Calculated properties

Compound & Case & Functional & Result \\
\hline
aqueous [B(OH)4]⁻ & tetrahedral, singlet & B3LYP-D4/C-PCM with no outer waters & oxygen–hydrogen bond length for the most positive hydrogen 0.967 Å; ZPE correction 156.0 kJ/mol; harmonic frequency of the symmetric boron–ligand stretching mode 734 cm⁻¹; B coordination number 4 \\
dication [CoF(H$_2$O)$_5$]²⁺ in water & octahedral, singlet & B3LYP-D4/C-PCM with no outer waters & oxygen–hydrogen bond length for the most positive hydrogen 0.976 Å; ZPE correction 350.0 kJ/mol; Co coordination number 6 \\